Computed values

Formula & Space group & System & Method & Result \\
\hline
F12 Li2 Mn3 & P1̄ & - & r²SCAN+U & calculated density 3.34 g/cm³; E_hull (compound itself excluded from the hull) 47 meV/atom \\
B1 Bi1 Rb2 S4 & P2₁/m & - & r²SCAN & calculated density 3.76 g/cm³; E_hull (compound itself excluded from the hull) 28 meV/atom; cohesive energy 3.66 eV per atom \\
Be1 Mn1 Zr1 & Cmcm & - & r²SCAN & calculated density 5.81 g/cm³; E_hull (compound itself excluded from the hull) 74 meV/atom; cohesive energy 4.36 eV per atom; DOS at the Fermi level 0.67 per eV per atom \\
Ga2 Hg1 Lu1 Zr1 & P4/mbm & no spin & r²SCAN & calculated density 10.05 g/cm³; cohesive energy 3.77 eV per atom; DOS at the Fermi level 0.518 per eV per atom \\
Ag1 Cu1 F6 Fe1 & C2 & - & r²SCAN & calculated density 4.61 g/cm³; cohesive energy 3.86 eV per atom \\
HfTi3C4 & Cmmm & - & r²SCAN & calculated density 7.14 g/cm³; E_hull (compound itself excluded from the hull) 42 meV/atom; cohesive energy 7.32 eV per atom; DOS at the Fermi level 0.13 per eV per atom \\
CdMnCl4 & Fdd2 & - & r²SCAN+U+rVV10 & calculated density 3.68 g/cm³; E_hull (compound itself excluded from the hull) 17 meV/atom \\
Fe1 Ni1 O6 Sr2 & Fm3̄m & - & r²SCAN & calculated density 5.85 g/cm³; E_hull (compound itself excluded from the hull) 68 meV/atom; cohesive energy 5.04 eV per atom; DOS at the Fermi level 0.33 per eV per atom \\